Simulation summary

compound; symmetry; case; method; result
AuAg₃Se₂; I4₁32; (110)-oriented surface; r²SCAN; ionisation energy 4.86 eV
Ge₂SiAs; R3̄m; -; r2SCAN+D4; calculated band gap 0.17 eV
MgTe2; Pnnm; -; HSE; calculated band gap 1.44 eV
magnesium selenate; Cmcm; -; r²SCAN; "hole effective mass in the heaviest direction 9.32 m₀; splitting between the top two valence bands at the VBM 0.70 eV; minimum VB1–VB2 splitting over states near the VBM 0.17 eV; splitting between the spin-up and spin-down valence band maxima 0.00 eV"